Calculated properties

We ran Tersoff (force field) on C7Si (No. 156) (remark: doubtful: it relaxed to a cell whose proportions differ from the given one's by over 8%) and found that its V/N is 6.9 Å³/atom.